First-principles data

HSE06 run on Na2PbSnCl6 (R3, #146) (remark: without LO-TO splitting) finished: maximum zone-center phonon frequency (no LO-TO splitting) = 236 cm⁻¹
r2SCAN run on SiGe5O12 (P1, #1) finished: ρ_calc = 4.062 g/cm^3, nearest-neighbor distance averaged over all atoms = 1.707 angstrom, lattice parameter a = 4.918 angstrom, b lattice parameter = 7.436 angstrom, cell length c = 7.516 angstrom, average nearest-neighbor distance around Si (CN = 4) = 1.624 angstrom
r2SCAN run on RbH2I (Pmmn, #59), at the lattice parameters of CsH2I finished: theoretical smallest valence-to-conduction band gap at the same k-point = 4.904 eV
HSE06 run on rutile MoO2 (P4_2/mnm, #136), +1.2% [110]/[001] shear strain finished: net magnetic moment μ = 0.7 μ_B/atom
mBEEF run on Fe2InGe (Fm-3m, #225) (remark: not the ground state) finished: net magnetic moment μ = 1.1 μ_B/atom
PBEsol run on Rh2Sn3Pb (Fmm2, #42), at 6 GPa finished: volume = 19 Å3/atom
PBEsol run on PtAg2Cu (Cmmm) finished: volume = 15 Å3/atom
r2SCAN run on Zr2As (I4/mmm, #139), +1% [001] uniaxial strain finished: average DOS within approximately ±0.2 eV of the Fermi level = 0.562 states/eV per atom, total energy per atom referenced to zero strain = 1.236 meV atom⁻¹, uniaxial stress (+ tensile, − compressive) = 1.946 GPa
PBEsol run on ScInCO (R-3m, #166) finished: bulk modulus K = 148 GPa
HSE06 run on ScInF4 (C2/c, #15) finished: theoretical smallest valence-to-conduction band gap at the same k-point = 3.771 eV
r2SCAN run on MnIn (P6/mmm, #191), +2% [11-20] uniaxial strain finished: mean lateral strain ε_lat = -0.404 %
PBEsol run on PbFe2S4 (I4/m, #87) (remark: doubtful: the gap is so narrow that the bands may be inverted) finished: harmonic mean of the directional hole effective masses = 0.627 m0